Calculated properties

At the LDA level, ZrSi2CGe2 (Imm2) shows a near-Fermi-level density of states (DOS, window half-width ≈ 0.2 eV) of 0.154 states/eV per atom. According to r2SCAN, MoTiLi2O6 (P4/mmm) (at 10 GPa) (remark: doubtful) has a near-Fermi-level density of states (DOS, window half-width ≈ 0.2 eV) of 0.042 states/eV per atom. At the revPBE level, MnTlCs2H6 (Fm-3m) shows a near-Fermi-level density of states (DOS, window half-width ≈ 0.2 eV) of 0.249 states/eV per atom, a spin polarization around the Fermi energy of 5.66 % and a largest local magnetic moment (spin contribution) of 2.737 μ_B. According to PBEsol, WTaN2 (P3m1) (on the lattice of WMoN2) has a near-Fermi-level density of states (DOS, window half-width ≈ 0.2 eV) of 0.754 states/eV per atom. According to rSCAN, NiAs-type manganese monoantimonide (P63/mmc) has a near-Fermi-level density of states (DOS, window half-width ≈ 0.2 eV) of 0.407 states/eV per atom, a mean magnitude of the group velocity on the Fermi surface of 5.765 10⁵ m/s, a spin polarization around the Fermi energy of 3.60 % and a largest local magnetic moment (spin contribution) of 3.841 μ_B. When it is measured, the ordered moment is 3.3 μB (powder, for Mn, 293 K, form factor extrapolated to H = 0, neutron diffraction). At the MS2 level, Pd2Ag3LiH4 (Amm2) (+1% uniaxial strain along [100]) shows a near-Fermi-level density of states (DOS, window half-width ≈ 0.2 eV) of 0.125 states/eV per atom. According to LDA (VWN), Sn2CuAuNi4 (R-3m) has a near-Fermi-level density of states (DOS, window half-width ≈ 0.2 eV) of 0.508 states/eV per atom. At the LDA level, a two-dimensional crystal of CuC2N2S2 shows a near-Fermi-level density of states (DOS, window half-width ≈ 0.2 eV) of 0.229 states/eV per atom.